monoclinic SrMgVF₆ (strontium magnesium vanadium fluoride) (C2/c, No. 15) by r2SCAN+U -> density 4.04 g/cm3
tetragonal As₄Ba₂SbV₅ (I4/m, No. 87) by r2SCAN (remark: the magnetic order is undecided) -> maximum local moment m_max 1.83 Bohr magnetons, saturation magnetisation μ_0M_s 0.04 T, Fermi-level spin polarization magnitude 25 %